First-principles data

## C5FeO5 (C2/c, no. 15)
LDA results
electron effective mass m*: 5.04 m0

## carbon dioxide-III
rev-vdW-DF2 results
electron effective mass m*: 0.73 m0